Computed values

B2 PtAl [Pm-3m]; GGA-PBE; density of states N(E) averaged over approximately EF ± 0.2 eV 0.331 states/eV per atom; mean Fermi velocity ⟨vF⟩ 10.09 10⁵ m/s